With PBEsol on r2SCAN+rVV10 geometries, we obtain for a free-standing (001) film of 6 cation layers cut from polar orthorhombic (Pca21) HfO2 (polar axis c, with 2 × (OH⁻ added on the positive face and H⁺ added on the negative face) per 26 Å² cell, faces named by its polarization as cut) (remark: not checked against measurements) an energy of the crystal that it was cut from relative to the bulk monoclinic (P21/c) phase of 60.0 meV per cation.
With r2SCAN, we obtain for hydrogen interstitial close to the amorphous Al2O3/amorphous InGaZnO4 interface (0.5 Å into the amorphous InGaZnO4 from interface 1, bonded to 1 O at charge +1, bonded to 1 Ga + 1 Zn at charge -1) (remark: one site in one model; one charge is only metastable; the same calculation in HSE06 missed its lab check) a transition level above valence band of amorphous InGaZnO4 (+1/0) of 5.03 eV and a transition level above valence band of amorphous InGaZnO4 (+1/-1) of 2.98 eV.
Calculations on Ir (#225) (in shear on (111) along [-1-12], other stresses relaxed) with r2SCAN yield a stiffness of the softest long-wavelength acoustic wave (at 10.5% shear strain) of 144.0 GPa and a stiffness of the softest long-wavelength acoustic wave (at 14% shear strain) of 109.7 GPa.
With r2SCAN+rVV10, we obtain for the reaction Si-Si + HCl → Si-Cl + H-Si of one molecule with one Si-Si bond in non-crystalline SiC hydrogenated to 42 at.% H (cell formula Si40C44H60) (at one 2.4 Å bond picked for a low transition state, with the attacked Si bonded to 3 C and 1 Si, and the leaving Si to 3 C and 1 Si at angles of 96°, 101° and 118° to the bond, at the transition state) (remark: the glass is a bond-switching model) an imaginary wavenumber with the rest of the glass held still of 839 cm-1, a distance from the attacked Si to the leaving Si of 2.67 Å, a distance from the attacked Si to the molecule's Cl of 3.03 Å, a distance from the molecule's Cl to the transferred H of 1.69 Å and a distance from the leaving Si to the transferred H of 2.00 Å.
With r2SCAN, we obtain for wurtzite ZnO containing 25 at.% beryllium relative to total cations ((0001) film at +1% biaxial strain, one quasi-random Zn36Be12O48 cell) (remark: not checked against measurements) a longitudinal sound speed along c at open circuit of 6.86 km/s.
Calculations on a Ga atom (with a share of the trapped electrons; neighbours O at 1.89, 1.92 and 1.93 Å; nearest metal Ga at 2.47 Å; 1.39 Å from the defect) at an O vacancy (charge 0; the missing O was bonded to 2 Ga and 1 Zn; nearest metals Ga at 1.4 Å, Ga at 1.4 Å, Zn at 2.1 Å, In at 3.1 Å and Zn at 3.2 Å) in amorphous indium gallium zinc oxide with an atomic ratio of In:Ga:Zn = 1:1:2 with HSE06 ΔSCF on r2SCAN geometries (remark: not checked against measurements; a learned potential made the glass) yield a core-level Ga 2p binding-energy shift (relative to its element's mean in the defect-free film) of 0.11 eV.
With PBEsol on r2SCAN+rVV10 geometries, we obtain for a free-standing (001) film of 6 cation layers cut from polar orthorhombic (Pca21) ZrO2 (polar axis c, with 1 × (F⁻ added on the positive face and O replaced by F on the negative face) per 27 Å² cell) (remark: not checked against measurements) a surface energy (mean of both faces, relative to the crystal and free HF and H2O at 0 K) of 0.96 J/m2, an energy relative to the bulk monoclinic (P21/c) phase and free HF and H2O at 0 K of 320.2 meV per cation, an energy of the crystal that it was cut from relative to the bulk monoclinic (P21/c) phase of 52.3 meV per cation and a vacuum level at the polarization's positive face minus that at its negative face of -1.02 eV.
Calculations on an O atom (neighbours In at 2.08 Å (which has 5 O), In at 2.17 Å (5 O), In at 2.31 Å (6 O), In at 2.42 Å (6 O); 2.47 Å from the defect) at an O vacancy (charge +2; the missing O was bonded to 4 In; nearest metals In at 2.3 Å, In at 2.4 Å, In at 2.4 Å, In at 2.8 Å and In at 3.4 Å) in amorphous indium gallium zinc oxide with an atomic ratio of In:Ga:Zn = 10:1:1 (1 eV broadening, energy scale calibrated to ZnO's measured peak) with LAK with a full core hole on r2SCAN geometries (remark: not checked against measurements; a learned potential made the glass) yield a peak cross-section of the O K-edge absorption (1st of 4 peaks) of 0.87 Mb, a peak cross-section of the O K-edge absorption (2nd of 4 peaks) of 0.64 Mb, a peak cross-section of the O K-edge absorption (3rd of 4 peaks) of 0.58 Mb and a peak cross-section of the O K-edge absorption (4th of 4 peaks) of 0.46 Mb.
Calculations on the aqueous equilibrium [NbO(OH)4(H2O)]⁻ ⇌ [NbO2(OH)3]²⁻ + H2O + H⁺ with PBE0-D3(BJ)/SMD//B3LYP-D4 with no outer waters and a literature proton hydration energy (remark: the same calculation in ωB97M-V/SMD missed its lab check; the method's mean absolute error on like measurements is 4.1 log units) yield a pKa at 25 °C of 16.2.
Calculations on the Ti_W defect in 2H-WSe2 with r2SCAN+rVV10 (remark: the spin is unsure) yield a unpaired electrons (charge -1) of 1, a unpaired electrons (charge -2) of 0.0 and a local moment on the Ti atom (charge -1, in its PAW sphere) of 0.16 μB.
Calculations on the reaction Al(N(CH3)2)(Cp)* → Al(N(CH3)2)* + (Cp)* on Al/Co-terminated CoAl(110) with rev-vdW-DF2 (remark: this method missed its lab check) yield an activation barrier from the adsorbed reactant of 0.41 eV.
Calculations on an Al atom (bonded to 3 Cl, and to O of the surface) of intact adsorbed AlCl3 on alpha-quartz SiO2(0001) bearing 9.7 geminal silanol groups per square nanometer (coverage 0.70 per nm²) with PBEsol ΔSCF on r2SCAN+rVV10 geometries (remark: not checked against measurements) yield a core-level Al 2p3/2 binding-energy shift (relative to Al bonded to 3 Cl in gaseous AlCl3) of -1.84 eV.
Calculations on B interstitial migration in alpha-Co (path: the lowest for long-range travel within one plane) with RPBE (remark: this method missed its lab check) yield a migration barrier at a hydrostatic volume change of -1.5% of 0.949 eV, a migration barrier at a hydrostatic volume change of +1.5% of 0.893 eV, a migration barrier at -2% biaxial strain in the (001) plane of 0.814 eV, a migration barrier at +2% biaxial strain in the (001) plane of 0.978 eV, a migration barrier at -1% strain under uniaxial stress along [100] in the most favourable orientation of 0.900 eV and a migration barrier at +1% strain under uniaxial stress along [100] in the most favourable orientation of 0.918 eV.
Calculations on Ti substituting for Ni at the coincidence interface of NiAl(110) with O-terminated α-quartz SiO2(0001) (substituting for Ni 0.9 Å from the interface plane, one solute atom per 1.74 nm², matched at 15:8 surface cells, rotated by 30°, SiO2 strained by 2.9% and 0.8%) with r2SCAN (remark: not checked against measurements; an idealized interface, with no sites tried inside the SiO2; the partner has distorted) yield a segregation energy from a substitutional site in bulk NiAl (negative if bound) of -2.13 eV.
Calculations on a surface Ni atom (bonded to 4 Si, and to C and Ni of the adsorbate; 0.3 Å above the adsorbate-free surface's top heavy atom) beside reacted Ni(CO)4 (split into C3NiO3 (on Ni and Si) and CO (on Ni)) on bare (010) surface of NiSi (space group Pnma, b < a and b < c) (coverage 0.89 per nm²) with r2SCAN on r2SCAN+rVV10 geometries (remark: the thin slab distorts; the surface is metastable, as it has a lower form; other products may be lower) yield a Bader charge of Ni (ground state) of -0.26 e and a Bader charge of Ni (with the core hole, counting its charge) of 0.04 e.
With transition-state theory on CCSD(T)//PBE0-D3(BJ), we obtain for the gas-phase reaction AsH2(iPr) → AsH3 + propene (remark: not checked against measurements) a log10 of the high-pressure rate constant in s⁻¹ (200 °C) of -14.5, a log10 of the high-pressure rate constant in s⁻¹ (300 °C) of -9.6 and a log10 of the high-pressure rate constant in s⁻¹ (400 °C) of -6.1.
With r2SCAN on HSE06 geometries, we obtain for the H_i-Ti_Si associate in beta-Si3N4 (#176) (charge 0, spin 1/2, about Cs symmetry, nucleus: Si with 4 N at 1.69 to 1.76 Å, 2.96 Å from the atom with the most spin, mean of 2 alike) a net spin on the atom (in its Voronoi cell) of 0.012 electrons.
With TASK on r2SCAN geometries, we obtain for 3C-SiC (F-43m) with B on 3.12% of the C sites (1.5×10²¹ cm⁻³) (periodic array of neutral dopants, at the undoped r2SCAN lattice, no spin-orbit coupling) (remark: not checked against measurements; its carriers are neither clearly free nor bound) a magnetic moment per dopant of 0.73 μB, a magnetic moment on B of 0.11 μB and a magnetic moment on B's neighbors of 0.06 μB.
With CCSD(T)//PBE0-D3(BJ), we obtain for the gas-phase reaction Ir(allyl)(CO)3 → Ir(CO)3 + allyl (remark: not checked against measurements; the program warned about an electronic state) a bond dissociation enthalpy at 298 K of 276.9 kJ/mol.
With r2SCAN ΔSCF on r2SCAN+rVV10 geometries, we obtain for a C atom (bonded to 2 H and 2 C; 1.5 Å above the adsorbate-free surface's top heavy atom) of intact adsorbed butanal on Ru(0001)-(2×2) with 0.25 ML of O in hcp sites (coverage 0.99 per nm²) (remark: its lab check passed, but had no case like this) a core-level C 1s binding energy (from the Fermi level, calibrated to one measured line) of 284.25 eV.
Calculations on the etch step (*Ge)3GeCl + HF(g) → (*Ge)3GeF + HCl(g) (HF replacing Cl) on (111)-oriented germanium in which every top surface atom carries one Cl atom (1.25 nm² cell) with transition-state theory on HSE06-D3(BJ)//r2SCAN+rVV10 (remark: r2SCAN+rVV10 missed its lab check on barriers) yield a log10 of the rate of crossing the barrier in s⁻¹ (from the gas at 1 Torr, per free site, 25 °C) of -16.5, a log10 of the rate of crossing the barrier in s⁻¹ (from the gas at 1 Torr, per free site, 250 °C) of -8.3, a log10 of the rate of crossing the barrier in s⁻¹ (from the gas at 1 Torr, per free site, 600 °C) of -3.9 and a log10 of the rate constant of crossing the barrier in s⁻¹ (from the adsorbed state, 25 °C) of -9.8.
Calculations on the reaction Hf(CH3)2* + F* + CH4(g) → Hf(CH3)3* + HF(g) at the added Hf atom (originally bonded to 6 F) on HfF4(100) with a single HfF4 unit added (1.52 nm² cell) with ωB97M-V//r2SCAN+rVV10 (remark: not checked against measurements) yield a reaction energy of the ligand's uptake of 2.77 eV.
With rev-vdW-DF2 on r2SCAN+rVV10 geometries, we obtain for the reaction Si-O + HBr → Si-Br + H-O of one molecule with one Si-O bond in phosphosilicate glass (PSG) with P:Si = 1:8 (Si32P4O74 model) (at one 1.63 Å bond picked for a low product, with the attacked Si bonded to 4 O, and the leaving O to 2 Si at an angle of 137° to the bond) (remark: not checked against measurements; the glass is a bond-switching model) an energy of the molecule beside the bond before it reacts (relative to the free gas and the empty glass) of -0.41 eV.
Calculations on the gas-phase ion-pair formation e⁻ + MoO2MeCl → MoO2Cl⁻ + CH3⁺ + e⁻ with ωB97M-V//ωB97X-D3(BJ) (remark: not checked against measurements; a ground state's spin is unsure) yield a thermochemical threshold energy at 0 K of 10.09 eV.
Calculations on Cl/Si(100), coverage 1.7 Cl nm⁻², adsorbed on the clean p(2×2) buckled-dimer reconstruction (1.18 nm² cell) with r2SCAN+rVV10 yield a number of broken back bonds in the cell of 0.0.
With r2SCAN + Boltzmann transport with a constant mean free path, we obtain for Zr2Cu (C2/m) (r2SCAN structure, axes b < c < a) (remark: not checked against measurements) a transverse orbital magnetoresistance Δρ/ρ (averaged over three axes, with field times mean free path at 100 T nm) of 1.9 %, a transverse orbital magnetoresistance Δρ/ρ (averaged over three axes, with field times mean free path at 1000 T nm) of 50 %, a longitudinal orbital magnetoresistance Δρ/ρ (averaged over three axes, with field times mean free path at 100 T nm) of 1.2 % and a longitudinal orbital magnetoresistance Δρ/ρ (averaged over three axes, with field times mean free path at 1000 T nm) of 27 %.
With optB88-vdW//rev-vdW-DF2, we obtain for bond cleavage in Mo(NH3)Br* yielding Mo(NH3)* and Br* on the Mo/N-terminated (001) facet of β-phase Mo2N (remark: this method puts whole depositions too far uphill) a reaction energy (each species adsorbed separately) of 0.05 eV.
Calculations on the surface reaction CH3C(O)CHCCH_ads → CH2C(O)CHCCH_ads + H_ads on IrAl(110), Al/Ir termination with RPBE//rev-vdW-DF2 (remark: not checked against measurements) yield a reaction energy (each species adsorbed separately) of 0.09 eV.
Calculations on an In atom (bonded to 5 O at 2.07 to 2.19 Å) in am-In2O3 (defect-free, quenched sample 2) with r2SCAN (remark: such values missed their lab check, which had only other elements; a learned potential made the glass) yield a quadrupole coupling C_Q of ¹¹⁵In of 176 MHz and a field-gradient asymmetry η of 0.05.
Calculations on a Zn atom (bonded to 4 O at 1.91 to 2.06 Å) in amorphous In-Ga-Zn oxide (In:Ga:Zn = 1:1:4) (defect-free, quenched sample 2) with r2SCAN with semicore states (remark: such values missed their lab check; a learned potential made the glass) yield a quadrupole coupling C_Q of ⁶⁷Zn of 23.6 MHz.
Calculations on the aqueous cleavage of the Si-N bond of Si(OH)3-NH2 (a cluster model of silicon nitride) by water (helped by NH4⁺) (3 further explicit waters, etchant at 1 mol/L, associative path) with ωB97M-V/SMD//B3LYP-D4 (remark: this method missed its lab check) yield an electronic energy of the product complex relative to the separated reactants of -97.9 kJ/mol.
Calculations on LaPd (Cmcm) (axes a < c < b) with r2SCAN + Boltzmann transport with electron-phonon scattering (remark: this method missed its lab check) yield a phonon-limited resistivity at 295 K (along a) of 23.6 μΩ cm, a phonon-limited resistivity at 295 K (along b) of 30.5 μΩ cm, a phonon-limited resistivity at 295 K (along c) of 17.3 μΩ cm, a phonon-limited resistivity at 295 K (from the conductivity's mean over directions) of 22.5 μΩ cm and an electron mean free path at 295 K, as ρλ over the phonon-limited resistivity of 5.45 nm.